Cu₃AuIn [Pnma]; r²SCAN; ΔHf -0.03 eV per atom
LiNbO3-type zinc tin trioxide; r²SCAN; ΔHf -1.74 eV per atom
BiScTeO₆ [P3̄1c]; r2SCAN+rVV10; ΔHf -2.04 eV per atom
Zr₈Si₇O₂₈(AsO₄) [I4̄]; PBE0; ΔHf -3.08 eV per atom
GeVTe₆ [C2/m]; r2SCAN+rVV10; ΔHf -0.19 eV per atom
FeCd₃In₈Sn₄As₁₆ [I4̄m2]; r2SCAN+rVV10; ΔHf -0.24 eV per atom
ZnAlAsSe [Pmm2]; r2SCAN+rVV10; ΔHf -0.68 eV per atom
Na3Sr3Bi2P [P-62m]; r2SCAN+rVV10; ΔHf -0.93 eV per atom
Ni₂GaO₄ [Fd3̄m]; r²SCAN; ΔHf -1.48 eV per atom
Na₂Zn₂S₃ [P2₁/c]; HSE; ΔHf -1.03 eV per atom
CaMnSnO₄ [Pnma]; r2SCAN+U; ΔHf -2.30 eV per atom
ThNF [R-3m]; r²SCAN; ΔHf -3.13 eV per atom
RuIr₃O₈ [Immm]; r²SCAN; ΔHf -1.02 eV per atom
NaLiS [P4/nmm]; r²SCAN; ΔHf -1.40 eV per atom
Sc₃ZrGe₃ [R3c]; r²SCAN; ΔHf -0.88 eV per atom
V₄SiSe₄S₄ [I4̄m2]; r2SCAN+rVV10; ΔHf -0.95 eV per atom
Ba2MgSi2O7 [P-421m]; r2SCAN+rVV10; ΔHf -3.27 eV per atom
CaCd₃Zn₈Te₁₂ [P1]; HSEsol; ΔHf -0.63 eV per atom
Zr₂MoO₆ [P1̄]; r2SCAN+U; ΔHf -3.17 eV per atom
zirconium(IV) silicate [I4₁/amd]; PBE0; ΔHf -3.30 eV per atom; vs experiment: formation enthalpy = -2033.4 kJ/mol, or -3.5125 eV/atom (zircon)
Ba16SbO15 [Fmmm]; r2SCAN0; ΔHf -2.52 eV per atom
ZrO2 [P42/nmc]; r2SCAN+rVV10; ΔHf -3.78 eV per atom; vs experiment: ZrO2 (monoclinic, P21/c): formation enthalpy = -1080 kJ/mol (298 K)
W13Mo3 [Amm2]; r²SCAN; ΔHf 0.00 eV per atom
Bi₃SbS₆ [P2₁/m]; r2SCAN+D4; ΔHf -0.39 eV per atom
Cu₂GeTeS₂ [Cc]; r²SCAN; ΔHf -0.26 eV per atom
CaAu₄Cd₂ [I4/mmm]; r²SCAN; ΔHf -0.49 eV per atom
Al₃Hf₁₆N₁₂Cl [P6₃/mmc], spin-restricted; r²SCAN; ΔHf -1.49 eV per atom
YZr₂Ru₃ [P4/mmm]; r²SCAN; ΔHf -0.62 eV per atom
LiGd₄Pd₂Sb [I4/mcm]; r²SCAN; ΔHf -0.78 eV per atom
BaMn2O4 [Pbcm]; r2SCAN+rVV10; ΔHf -2.42 eV per atom
B19 WIr; GGA-PBEsol; ΔHf -0.32 eV per atom
M-LiTa₃O₈; r²SCAN; ΔHf -3.05 eV per atom